{"compound": "cesium lead bromide CsPbBr3", "space_group": "I4/mcm", "system": "biaxially strained by +0.8% in the (110) plane", "method": "revM06", "computed band-gap energy [eV]": 4.13}
{"compound": "LuCoIrGe2", "space_group": "I-4m2", "method": "r2SCAN", "lowest zone-center optical phonon frequency (negative if imaginary) [cm^-1]": 92.22}
{"compound": "In3AlP2Sb2", "space_group": "Cmm2", "system": "on the lattice of In3AlP2As2", "method": "GW (G0W0@HSE06)", "computed lowest direct bandgap [eV]": 1.146}
{"compound": "W2IrPt intermetallic", "space_group": "Cmmm", "method": "PET-OMAD-S (machine-learned potential)", "Voigt–Reuss–Hill shear modulus [GPa]": 179.0, "E_VRH [GPa]": 455.2, "VRH Poisson's ratio": 0.272, "longitudinal sound speed in the polycrystalline material [km s⁻¹]": 5.207, "polycrystalline shear wave velocity [km s⁻¹]": 2.916, "Debye temperature (elastic) [K]": 392.8}
{"compound": "aluminum telluride AlTe", "space_group": "R-3m", "method": "LDA", "formation energy [eV per atom]": -0.32}
{"compound": "Cl1 H1 K2 O1", "space_group": "P21/m", "system": "-1% [001] uniaxial strain", "method": "HSE06", "computed band-gap energy [eV]": 5.53}
{"compound": "ordered Ge0.4Si0.6", "space_group": "R-3m", "method": "PBEsol", "cell volume per atom [A^3/atom]": 21.0}
{"compound": "LaAu4Sn intermetallic", "space_group": "P6/mmm", "method": "HSEsol", "computed band-gap energy [eV]": 0.00}
{"compound": "hafnium ruthenium boride HfRu3B", "space_group": "Pm-3m", "method": "PBEsol", "K0 [GPa]": 263}
{"compound": "In2Al2N3Sb", "space_group": "Pm", "method": "PET-OMat-S (machine-learned potential)", "cell volume per atom [A^3/atom]": 17.0}
{"compound": "cesium sodium antimonide CsNa2Sb", "space_group": "R-3m", "method": "r2SCAN", "orientation-averaged phonon thermal conductivity at 300 K [W m⁻¹ K⁻¹]": 0.549, "lattice contribution to the thermal conductivity normal to the c axis at 300 K [W m⁻¹ K⁻¹]": 0.708, "c-axis κ_lat at 300 K [W m⁻¹ K⁻¹]": 0.233, "isotopically pure lattice thermal conductivity κ_pure at 300 K, averaged over x, y and z [W m⁻¹ K⁻¹]": 0.550}
{"compound": "Ti2V", "space_group": "Cmcm", "method": "PBEsol", "computed band-gap energy [eV]": 0.00}
{"compound": "strontium magnesium hydride SrMg2H6", "space_group": "P-31m", "system": "biaxially strained by -2.25% in the (11-20) plane", "method": "PBEsol", "lowest zone-center optical phonon frequency (negative if imaginary) [cm^-1]": -61.05}
{"compound": "wurtzite ZnS", "experiment": "ZnS (ZnS type): static permittivity = 8.3", "method": "SG4", "static εr": 8.8}
{"compound": "C2 Hg1 N2 S2", "space_group": "C2/m", "method": "HSE06+D3", "computed lowest direct bandgap [eV]": 3.619}
{"compound": "Ca1 I1 P1 Sr1", "space_group": "R3m", "method": "PET-OMAD-S (machine-learned potential)", "Voigt–Reuss–Hill shear modulus [GPa]": 19.24, "E_VRH [GPa]": 47.78, "stiffness matrix element C11 [GPa]": 63.58, "stiffness matrix element C12 [GPa]": 16.68, "stiffness matrix element C13 [GPa]": 18.12, "stiffness matrix element C33 [GPa]": 46.76}
{"compound": "calcium magnesium bismuth hydride CaMgBiH", "space_group": "P4/nmm", "method": "vdW-DF3-opt1", "formation energy [eV per atom]": -0.61}
{"compound": "Pd2Sn3 intermetallic", "space_group": "P-3m1", "system": "in the unit cell of Pd2Ga3", "method": "HSE06", "computed band-gap energy [eV]": 0.00}
{"compound": "ordered Zr0.5Ti0.5Br4", "space_group": "P2", "method": "HSE06+D3", "density [g/cm3]": 3.912, "mean nearest-neighbor separation [Å]": 2.473, "a [Å]": 6.472, "b-axis lattice constant [Å]": 7.935, "unit cell dimension c [Å]": 6.749, "cell angle beta (conventional cell) [°]": 107.6}
{"compound": "hafnium nickel silicide HfNi2Si2", "space_group": "I4/mmm", "method": "r2SCAN", "a [Å]": 3.724, "unit cell dimension c [Å]": 9.624, "density [g/cm3]": 8.762, "mean nearest-neighbor separation [Å]": 2.371}
{"compound": "Sr2ZnAs2", "space_group": "P3m1", "method": "r2SCAN", "formation energy [eV per atom]": -1.02}
{"compound": "Na1 P1 Pt1 S4", "space_group": "I4/mcm", "method": "LDA", "remark": "doubtful: it includes the strain energy of another functional's geometry", "formation energy [eV per atom]": -0.62}
{"compound": "cesium lithium antimonide CsLi2Sb", "space_group": "Amm2", "method": "PBEsol", "remark": "doubtful", "average high-frequency dielectric constant": 6.532, "long-wavelength index of refraction (isotropic average)": 2.556}
{"compound": "C1 N1 Zr2", "space_group": "Pmma", "method": "SevenNet-0 (machine-learned potential)", "formation energy [eV per atom]": -1.22}
{"compound": "Sn4Se3Te", "space_group": "R-3m", "system": "+1.5% biaxial strain in the (0001) plane", "method": "HISS", "computed band-gap energy [eV]": 0.00}
{"compound": "lanthanum nickel zinc germanide La2Ni4ZnGe3", "space_group": "P-4m2", "method": "r2SCAN", "cell volume per atom [A^3/atom]": 17.0}
{"compound": "Y2IrIn intermetallic", "space_group": "P4/mmm", "method": "HSE06", "remark": "doubtful", "⟨vF⟩ [10⁵ m/s]": 3.854}
{"compound": "Mo2 P1 Si1", "space_group": "P4mm", "method": "r2SCAN", "DOS near EF (about ±0.2 eV) [states/eV per atom]": 0.342, "⟨vF⟩ [10⁵ m/s]": 5.290, "directionally averaged bare plasma frequency [eV]": 4.735, "Drude ħω_p (ab-plane component) [eV]": 4.670, "intraband plasma frequency ωp (E ∥ c) [eV]": 4.863, "product of resistivity and electron mean free path, averaged over directions [10⁻¹⁶ Ω m²]": 13.15}
{"compound": "AlGa2PAs2", "space_group": "I-4m2", "system": "+1% uniaxial strain along [100]", "method": "TPSSh", "computed lowest direct bandgap [eV]": 1.992}
{"compound": "BaCu2 intermetallic", "space_group": "Cmmm", "method": "HSE06", "DOS near EF (about ±0.4 eV) [states/eV per atom]": 0.367}
{"compound": "rubidium lead zinc fluoride Rb2PbZnF6", "space_group": "Fm-3m", "method": "r2SCAN+rVV10", "directional harmonic mean hole mass ⟨1/mh*⟩⁻¹ [m₀]": 0.849}
{"compound": "F8 Mg1 O2 P1 V1", "space_group": "Cm", "method": "HSE06+D3(BJ)", "cell volume per atom [A^3/atom]": 13.7}